Calculated properties

Q: What does r²SCAN give for NaAgTe (space group P4/nmm)?
A: The Debye temperature derived from elastic moduli is 175.6 K.

Q: What does r²SCAN give for MgCd3S2Se2 (space group P3m1)?
A: The Debye temperature derived from elastic moduli is 213.8 K.

Task: estimate the revPBE result for Ni (nickel).
Answer: Debye temperature derived from elastic moduli 474.7 K
Measurements on Ni (Fm-3m) find a Debye temperature of 440 K (calorimetric, fit at T near theta/2).

Task: estimate the PBE result for orthorhombic GaInPSb (space group Pmm2, #25).
Answer: Debye temperature derived from elastic moduli 261.6 K